First-principles data

formula & space group & system & theory & remark & result \\
\hline
Co1 Fe1 & Pm-3m & - & PBEsol & doubtful & density of states within about 0.4 eV of the Fermi energy 0.739 states/eV per atom; spin polarisation near the Fermi level -56.99 % \\
Ag1 Au7 & Fm-3m & - & r2SCAN+D3(BJ) & - & density of states within about 0.4 eV of the Fermi energy 0.271 states/eV per atom \\
Ti1 W7 & P2/m & vanadium substitutional on Ti, 1-in-4 replacement & r²SCAN & - & density of states within about 0.4 eV of the Fermi energy 0.441 states/eV per atom \\
C4 Nb3 Ta1 & P-6m2 & Hf substitutional on Nb (site 2 of 2), 1-in-12 replacement & PBEsol & - & density of states within about 0.4 eV of the Fermi energy 0.376 states/eV per atom \\
Al1 Cr1 Mo1 & I4mm & Si substitutional on Al, dopant: Si, 20% & RPBE & - & density of states within about 0.4 eV of the Fermi energy 0.788 states/eV per atom \\
Ag5 Sb2 Zn1 & Cm & middle dopant–dopant configuration & PBEsol & - & density of states within about 0.4 eV of the Fermi energy 0.317 states/eV per atom \\
Au5 Sn1 & R32 & neutral Au-on-Sn antisite defect, 24-atom simulation cell & PBE & - & density of states within about 0.4 eV of the Fermi energy 0.352 states/eV per atom \\
Heusler Ni2ZnGe & - & neutral vacancy on the Ge sublattice, 32-atom simulation cell & WC & - & density of states within about 0.4 eV of the Fermi energy 0.553 states/eV per atom \\
Ge4 Si5 Sn1 & R3m & Sb substitutional on Ge (next to 4 Si), dopant: Sb, 8.33% & r²SCAN & - & density of states within about 0.4 eV of the Fermi energy 0.165 states/eV per atom \\
C1 N1 Nb1 Ta1 & Pm & - & RPBE & - & density of states within about 0.4 eV of the Fermi energy 0.400 states/eV per atom \\
Ga4P3N & P-43m & neutral F interstitial, 32-atom cell & PBE & doubtful & density of states within about 0.4 eV of the Fermi energy 0.162 states/eV per atom \\
L11 PtPd & - & - & r²SCAN & doubtful & density of states within about 0.4 eV of the Fermi energy 1.480 states/eV per atom \\